First-principles data

ordered Al$_{0.5}$Ga$_{0.5}$As (space group P4/mmm)
functional: GGA-PBE
density of states within about 0.2 eV of the Fermi energy: 0.497 states/eV per atom
mean carrier speed at the Fermi energy: 6.943 10⁵ m/s

ordered Ta$_{0.75}$Nb$_{0.25}$Ru (space group Pmmm), at 1.5 GPa
functional: GGA-PBE
density of states within about 0.2 eV of the Fermi energy: 0.859 states/eV per atom

HfAg5Sn2 (space group Pmm2)
functional: revTPSS
density of states within about 0.2 eV of the Fermi energy: 0.416 states/eV per atom

TiVO4 (space group I-4m2)
functional: LAK
density of states within about 0.2 eV of the Fermi energy: 0.565 states/eV per atom
spin polarisation in the vicinity of the Fermi level: 100 %
maximum atom-resolved spin moment: 1.063 Bohr magnetons

SnMoSe$_4$, two-dimensional crystal, on the lattice of SnMoS4
functional: GGA-PBEsol
density of states within about 0.2 eV of the Fermi energy: 0.380 states/eV per atom

AsRuO3 (space group R3m)
functional: GGA-PBE
density of states within about 0.2 eV of the Fermi energy: 0.617 states/eV per atom

GePb$_5$ (space group P3m1)
functional: GGA-PBE
density of states within about 0.2 eV of the Fermi energy: 0.242 states/eV per atom

MoGeSi (space group I4mm), +1% biaxial strain in the (001) plane
functional: GGA-PBEsol
remark: doubtful
density of states within about 0.2 eV of the Fermi energy: 0.124 states/eV per atom

Co$_4$Ni$_3$Cu (space group Pmmm), at 2 GPa
functional: AM05
density of states within about 0.2 eV of the Fermi energy: 1.182 states/eV per atom
spin polarisation in the vicinity of the Fermi level: -71.79 %
maximum atom-resolved spin moment: 1.600 Bohr magnetons

NaAlTe$_2$ (space group Amm2)
functional: PBE+D3(BJ)
density of states within about 0.2 eV of the Fermi energy: 0.400 states/eV per atom
mean carrier speed at the Fermi energy: 6.141 10⁵ m/s

Hf2TiMoN4 (space group P4mm)
functional: GGA-PBEsol
density of states within about 0.2 eV of the Fermi energy: 0.488 states/eV per atom

TaVC (space group P3m1)
functional: LDA
density of states within about 0.2 eV of the Fermi energy: 0.437 states/eV per atom
mean carrier speed at the Fermi energy: 2.562 10⁵ m/s